- iridium (Fm-3m), kink in a ledge lying along [011] on the (100) surface plane, derived from the unreconstructed high-index (29 -5 3) face with one kink every 10.8 Å and 9.8 Å wide terraces: r2SCAN+rVV10 on rescaled PBEsol geometries (remark: this method missed its lab check) kink formation energy E<sub>k</sub> 280 meV, estimated mean separation of thermally excited kinks (25 °C, independent-kink approximation) 7300 nm, estimated mean separation of thermally excited kinks (200 °C, independent-kink approximation) 130 nm, estimated mean separation of thermally excited kinks (400 °C, independent-kink approximation) 17 nm